Simulation summary

Cs$_2$WO$_4$ (cesium tungsten oxide) in Pnma, No. 62 was studied in DFT (r2SCAN), where its shear modulus equals 6 GPa and its Young's modulus equals 16 GPa.